Within PBEsol+U, DyCuSn in P63mc is found to have a N(E) within ~0.2 eV of EF of 1.805 states/eV per atom, a spin polarization near the Fermi level of -82.83 % and a largest atomic spin magnetic moment of 4.528 μB.
Within HSE, the (010) face of K5AuCl4 in C2/m (6.7 Å film) is found to have a calculated VBM–CBM gap of 3.5 eV.
Within GGA-PBEsol, Ge2C in I-4m2 is found to have a formation enthalpy of 0.5 eV per atom.
A neutral N interstitial in Ag3Ga2Al6 in R-3m (44-atom cell, from the pure elements) was studied in GGA-PBEsol, where its formation energy E_f equals -1.4 eV.
Within r2SCAN+rVV10, Y2Ag in P-62m (remark: doubtful: it includes the strain energy of another functional's geometry) is found to have a formation enthalpy of -0.2 eV per atom.
Within r²SCAN, substitutional vanadium on the Ta site (13-fold site) in Ta3Mn in P4/mmm (1 in 24) is found to have an a-axis lattice constant of 3.117 Å, a unit-cell parameter c of 6.598 Å, a mean distance between the dopant and its 13 nearest neighbours of 2.858 Å and a change in average atomic volume of -0.843 %.
Substitutional Cd on the In site in Y3Rh2AuIn3 in P-62m (11.1% Cd) was studied in r²SCAN (remark: doubtful: differences from other cells or methods may come from unequal k-meshes, smearings or other settings), where its mean distance between the dopant and its 4 nearest neighbours equals 2.843 Å.
A neutral Pt-on-Cu antisite (next to 4 Au, 6 Cu and 2 Pt) in Pt2Au2Cu3 in P-1 (28-atom cell) was studied in r²SCAN, where its N(E) within ~0.4 eV of EF equals 0.448 states/eV per atom.
Within HSE, substitutional Hf on the Nb site (site 1 of 2) in Nb3CN2 in R32 (1 in 24) is found to have a substitution energy of -0.6 eV.
chalcopyrite silver gallium sulfide in I-42d was studied in TM, where its calculated max. energy gap near EF equals 1.263 eV and its calculated electronic gap between occupied and empty levels equals 1.263 eV. In the lab, it shows a band gap of 2.69 eV (chalcopyrite, 300 K, direct).
Within GGA-PBEsol, the (110) face of Pd8Cu in I4/mmm (17.3 Å film) is found to have a surface energy σ of 1.9 J m-2.
The (100) surface of Mn2CrCGe in I4/mcm (5.2 Å film) was studied in HSE, where its N(E) within ~0.2 eV of EF equals 0.203 states/eV per atom, its spin polarization near the Fermi level equals -28.30 % and its largest atomic spin magnetic moment equals 3.161 μB.